CH5FO4PSc in P212121, orthorhombic | r2SCAN+rVV10 and r2SCAN | strongest infrared line: 1022 cm-1 | strongest infrared line's intensity: 974 km/mol | total infrared intensity: 8207 km/mol | highest polar longitudinal frequency: 3665 cm-1
InGa2N3 (indium gallium nitride) in Cc, monoclinic | DFT (r2SCAN) | strongest infrared line: 503 cm-1 | strongest infrared line's intensity: 1778 km/mol | total infrared intensity: 5679 km/mol | highest polar longitudinal frequency: 699 cm-1
CaTeF6 in Fm-3m, cubic | DFT (r2SCAN) | strongest infrared line: 320 cm-1 | strongest infrared line's intensity: 2767 km/mol | total infrared intensity: 3778 km/mol | highest polar longitudinal frequency: 528 cm-1
ZnMn2O4 (zinc manganese oxide) in I41/a, tetragonal | r2SCAN+U and HSE06 | strongest infrared line: 471 cm-1 | strongest infrared line's intensity: 1608 km/mol | total infrared intensity: 4643 km/mol | highest polar longitudinal frequency: 734 cm-1
Zn2MnTaO6 (zinc manganese tantalum oxide) in P1, triclinic | r2SCAN+U and HSE06 | strongest infrared line: 436 cm-1 | strongest infrared line's intensity: 999 km/mol | total infrared intensity: 10890 km/mol | highest polar longitudinal frequency: 800 cm-1
Ca2NF in Fd-3m | DFT (r2SCAN) | strongest infrared line: 360 cm-1 | strongest infrared line's intensity: 1886 km/mol | total infrared intensity: 2865 km/mol | highest polar longitudinal frequency: 568 cm-1
β-MnS | r2SCAN and HSE06 | strongest infrared line: 286 cm-1 | strongest infrared line's intensity: 519 km/mol | total infrared intensity: 519 km/mol | highest polar longitudinal frequency: 349 cm-1
KAuO2 in Pmmm | DFT (r2SCAN) | strongest infrared line: 538 cm-1 | strongest infrared line's intensity: 1274 km/mol | total infrared intensity: 1704 km/mol | highest polar longitudinal frequency: 676 cm-1
GaPSe2S2 in P1, triclinic | r2SCAN+rVV10 and r2SCAN | strongest infrared line: 522 cm-1 | strongest infrared line's intensity: 399 km/mol | total infrared intensity: 1864 km/mol | highest polar longitudinal frequency: 547 cm-1
Ti7O13 (titanium oxide) in P-1, triclinic | r2SCAN+U and HSE06 | strongest infrared line: 253 cm-1 | strongest infrared line's intensity: 2725 km/mol | total infrared intensity: 37012 km/mol | highest polar longitudinal frequency: 847 cm-1
Ba2SiO4 in P21/m, monoclinic | DFT (r2SCAN) | strongest infrared line: 889 cm-1 | strongest infrared line's intensity: 658 km/mol | total infrared intensity: 3843 km/mol | highest polar longitudinal frequency: 955 cm-1
YRhF6 in R-3 | DFT (r2SCAN) | strongest infrared line: 503 cm-1 | strongest infrared line's intensity: 1281 km/mol | total infrared intensity: 2738 km/mol | highest polar longitudinal frequency: 631 cm-1